Computed values

* Lu2CCl2 (space group R-3m), +2% uniaxial strain along [1-100]: r²SCAN (remark: doubtful) electron band mass 0.50 m₀
* HfRe2S3Se2Te (space group Cm, #8), -0.8% biaxial strain in the (001) plane: r2SCAN+rVV10 electron band mass 1.22 m₀